{"compound": "Al5NP4", "space_group": "Imm2", "system": "+1.6% uniaxial strain along [010], other dimensions held", "method": "PBE+D3", "mean electron mass [electron masses]": 0.44}
{"compound": "Mg3Zn2O5", "space_group": "R-3m", "method": "DFT (PBE)", "mean electron mass [electron masses]": 0.32}
{"compound": "CsPbClBr2", "space_group": "P4/mmm", "method": "DFT (LDA)", "mean electron mass [electron masses]": 0.17}
{"compound": "LaScB2Se6", "space_group": "R-3", "method": "DFT (r2SCAN)", "mean electron mass [electron masses]": 1.04}
{"compound": "LaScAl2O6", "space_group": "P-3m1", "method": "revPBE", "mean electron mass [electron masses]": 0.42}
{"compound": "Ge4SSe3", "space_group": "Pm", "system": "-1.6% biaxial strain in the (001) plane", "method": "rev-vdW-DF2", "mean electron mass [electron masses]": 0.24}
{"compound": "Pb2SSe", "space_group": "C2/m", "method": "mBJ", "remark": "doubtful", "mean electron mass [electron masses]": 0.20}
{"compound": "Cs2TeCl3Br3", "space_group": "R3m", "method": "DFT (PBEsol)", "remark": "doubtful", "mean electron mass [electron masses]": 0.50}
{"compound": "cubic perovskite CaHfO3", "system": "at 2 GPa", "method": "WC", "mean electron mass [electron masses]": 0.49}
{"compound": "Cs2AgSbCl6 double perovskite", "method": "PBEsol+D3(BJ)", "mean electron mass [electron masses]": 0.35}
{"compound": "SiO2", "space_group": "P6222", "system": "+2.4% biaxial strain in the (0001) plane, other dimensions held", "method": "DFT (PBEsol)", "mean electron mass [electron masses]": 0.51, "measured": "SiO2 (amorphous): electron mass 0.5 m_e (film, tunnelling effective mass, thermally grown thin oxide, Fowler-Nordheim tunnelling)"}
{"compound": "Mg3CdGe2Si2N8", "space_group": "P1", "system": "on the lattice of Mg3ZnGe2Si2N8", "method": "DFT (PBEsol)", "mean electron mass [electron masses]": 0.30}
{"compound": "MgTa2O6", "space_group": "P42/mnm", "method": "GLLB-SC", "mean electron mass [electron masses]": 1.96}
{"compound": "monoclinic GaAlO3", "system": "+6.75% shear strain between [001] and [010]", "method": "DFT (LDA)", "mean electron mass [electron masses]": 0.34}
{"compound": "Li2GeTeO6", "space_group": "R3", "system": "+2% biaxial strain in the (0001) plane, other dimensions held", "method": "LAK", "mean electron mass [electron masses]": 0.53}
{"compound": "Na2CO3", "space_group": "C2/m", "system": "-0.75% biaxial strain in the (001) plane", "method": "DFT (PBEsol)", "mean electron mass [electron masses]": 0.62}
{"compound": "LaYAl2O6", "space_group": "R32", "system": "-1.5% biaxial strain in the (0001) plane", "method": "DFT (PBE)", "mean electron mass [electron masses]": 1.20}
{"compound": "cubic BaTiO3", "space_group": "Pm-3m", "system": "-1.2% biaxial strain in the (001) plane", "method": "DFT (r2SCAN)", "mean electron mass [electron masses]": 0.63, "measured": "unstrained BaTiO3 (P4mm): electron mass 6.5 m_e"}
{"compound": "B4SbP3", "space_group": "P-43m", "system": "+2% biaxial strain in the (110) plane", "method": "DFT (PBE)", "mean electron mass [electron masses]": 0.33}
{"compound": "Pb2ZnSTe2", "space_group": "P3m1", "method": "DFT (PBE)", "remark": "doubtful", "mean electron mass [electron masses]": 0.64}
{"compound": "ScGaAl2N4", "space_group": "Pm", "method": "DFT (PBEsol)", "mean electron mass [electron masses]": 0.31}
{"compound": "ZrSnS2Se2", "space_group": "P3m1", "system": "+2% uniaxial strain along [1-100]", "method": "DFT (LDA)", "remark": "doubtful: the gap is so narrow that the bands may be inverted", "mean electron mass [electron masses]": 0.39}
{"compound": "AlB3N4", "space_group": "C2/m", "system": "+1% biaxial strain in the (001) plane", "method": "r²SCAN+rVV10", "mean electron mass [electron masses]": 0.84}
{"compound": "Si3Ge3N8", "space_group": "Pm", "system": "-1.2% biaxial strain in the (001) plane", "method": "DFT (PBE)", "mean electron mass [electron masses]": 0.38}